KPt(PO4)2 (#12) / r2SCAN meta-GGA (remark: the magnetic order is undecided) / maximum local magnetic moment: 0.17 Bohr magnetons / μ_0M: 0.00 T / magnitude of the spin polarisation P at the Fermi energy: 0.0 % / energy gain of the FM state over the most stable alternative spin configuration: -1 meV per magnetic atom
SCl4 (#160) / r2SCAN+D4 / mean atomic volume: 27.3 Å3/atom
KAuI4 (#14) / optB86b-vdW / mean atomic volume: 38.8 Å3/atom
Rb2Fe3O2(BO3)2 (#5) / r2SCAN meta-GGA / formation energy per atom: -1.97 eV/atom
VO2 (#87) / r2SCAN+U / magnetic moment: 0.00 Bohr magnetons per atom
Ni2SeBr2 (#164), double counting: following, kelvin: 600 / PBEsol+DMFT at 600 K / magnetic-ion contribution to the states at the poorer edge of that gap: 50 %
NpZrCN (P4/nmm) / r2SCAN meta-GGA / magnetic moment: 0.00 Bohr magnetons per atom
K2NiI2Br2 (#139) / r2SCAN+rVV10 / D_calc: 4.08 g cm⁻³ / E_hull (compound itself excluded from the hull): 32 meV per atom / cohesive energy: 3.05 eV/atom
NaBiW2O8 (I-4) / r2SCAN meta-GGA / mean atomic volume: 13.2 Å3/atom
Cs2InBi (#73) / r2SCAN meta-GGA / magnetic moment: 0.00 Bohr magnetons per atom
AgCN (#160) / r2SCAN meta-GGA / mean atomic volume: 18.2 Å3/atom
AgPbI3 (#148) / r2SCAN+rVV10 / calculated energy band gap: 2.70 eV
VCr2Ge2 (#57) / r2SCAN meta-GGA / shear modulus μ: 67 GPa / Young modulus: 158 GPa
ZrI3 (#59) / r2SCAN+D4 / formation energy per atom: -1.13 eV/atom; vs experiment: ZrI3 (phase not stated): formation enthalpy -397.48 kJ/mol (298 K)
YPt2B (#180) / r2SCAN meta-GGA / mean atomic volume: 16.3 Å3/atom
Mn2TlAsTe (P4/nmm) / r2SCAN+rVV10 / magnetic moment: 0.00 Bohr magnetons per atom
C14 GdRu2 / r2SCAN meta-GGA / D_calc: 11.11 g cm⁻³ / E_hull (compound itself excluded from the hull): -113 meV per atom / cohesive energy: 5.79 eV/atom / density of states at the Fermi level: 0.97 per eV per atom
FePbAs (#129) / r2SCAN+rVV10 / maximum local magnetic moment: 2.93 Bohr magnetons / μ_0M: 0.54 T / magnitude of the spin polarisation P at the Fermi energy: 35 % / energy gain of the FM state over the most stable alternative spin configuration: 4.4 meV per magnetic atom
TaMoC (#29) / r2SCAN meta-GGA / mean atomic volume: 13.1 Å3/atom
CsPbO(CO3) (#1) / r2SCAN meta-GGA / calculated energy band gap: 1.09 eV
BaCo2(PO4)2 (#14) / r2SCAN+U / magnetic moment: 0.00 Bohr magnetons per atom
Cs2Rh3Te4 (#69) / DFT (PBE) / magnetic moment: 0.00 Bohr magnetons per atom
Li2NiF4 (#1) / HSE06 hybrid DFT / mean atomic volume: 10.2 Å3/atom
MnCl3 (#70) / r2SCAN+U / mean atomic volume: 24.5 Å3/atom
Y5Tl3 (#193) / r2SCAN meta-GGA / mean atomic volume: 29.3 Å3/atom
KCr3Se3S2 (#12) / DFT (PBE) / D_calc: 4.35 g cm⁻³ / E_hull (compound itself excluded from the hull): 14 meV per atom / cohesive energy: 3.77 eV/atom
trirutile LiV2F6, element: Li / r2SCAN+U / calculated energy gap E_g of the framework with all Li atoms removed: 1.32 eV
KCuVF7 (#15) / r2SCAN+U / mean atomic volume: 15.2 Å3/atom
YMnCu (C2/m) / r2SCAN meta-GGA / maximum local magnetic moment: 3.91 Bohr magnetons / μ_0M: 0.00 T / magnitude of the spin polarisation P at the Fermi energy: 0.0 % / energy gain of the FM state over the most stable alternative spin configuration: -13 meV per magnetic atom
Ba2IrC2 (#62) / DFT (PBE) / formation energy per atom: 0.08 eV/atom
CsAuSe (Cmcm) / HSE06 hybrid DFT / calculated lowest direct bandgap: 2.88 eV
Cs2PdF6 (P-3m1) / r2SCAN+rVV10 / calculated energy band gap: 2.75 eV